First-principles data

[LAK] Ni2SnSb in #187: density of states within about 0.2 eV of the Fermi level = 0.508 states/eV per atom, mean Fermi velocity = 6.436 10⁵ m/s
[r2SCAN+D3(BJ)-ATM+SOC] LaAu4Cd3 in #123: density of states within about 0.2 eV of the Fermi level = 0.409 states/eV per atom
[DFT-PBEsol] B2 TiPt in #221: density of states within about 0.2 eV of the Fermi level = 1.359 states/eV per atom, mean Fermi velocity = 4.073 10⁵ m/s, energy relative to the Pmma structure = 166.9 meV/atom
[MS-PBEl] Ba2Pb2As2O in #139, at the lattice parameters of Ba2Ca2As2O: density of states within about 0.2 eV of the Fermi level = 0.121 states/eV per atom
[DFT-r2SCAN] Ti8Ge in #139, ε_[110] = -1%, uniaxial: density of states within about 0.2 eV of the Fermi level = 1.118 states/eV per atom, energy relative to the unstrained cell = 0.389 meV/atom, uniaxial stress, positive in tension = -0.792 GPa
[LAK] Mg2PdAl in #123, ε_[100] = -1.2%, uniaxial: density of states within about 0.2 eV of the Fermi level = 0.323 states/eV per atom, mean Fermi velocity = 9.415 10⁵ m/s, energy relative to the unstrained cell = 0.304 meV/atom, uniaxial stress, positive in tension = -0.361 GPa
[DFT-PBEsol] Hf8Mo in #139, at the lattice parameters of Ta8Mo: density of states within about 0.2 eV of the Fermi level = 1.226 states/eV per atom, elastic constant C11 = 146.2 GPa, elastic constant C12 = 249.3 GPa, elastic constant C13 = 184.2 GPa, elastic constant C33 = 223.9 GPa, elastic constant C44 = 67.73 GPa
[HSE12] Mg4Co in #72: density of states within about 0.2 eV of the Fermi level = 0.308 states/eV per atom, spin polarisation near the Fermi level = -9.80 %, largest spin moment on one atom = 1.750 μB
[vdW-DF2] Pt4Cu3Al in #139: density of states within about 0.2 eV of the Fermi level = 0.395 states/eV per atom
[HSE03] TiWN in P4/nmm: density of states within about 0.2 eV of the Fermi level = 0.526 states/eV per atom, shear modulus (Hill average) = 141.5 GPa, Young's modulus (Hill average) = 364.0 GPa, elastic constant C11 = 465.2 GPa, elastic constant C12 = 109.1 GPa, elastic constant C13 = 227.2 GPa
[DFT-PBEsol] Ru5Co in Cmmm: density of states within about 0.2 eV of the Fermi level = 1.088 states/eV per atom
[DFT-PBEsol] SmAgTe2 in #166: density of states within about 0.2 eV of the Fermi level = 3.241 states/eV per atom, mean Fermi velocity = 0.706 10⁵ m/s, spin polarisation near the Fermi level = 85.82 %, largest spin moment on one atom = 5.350 μB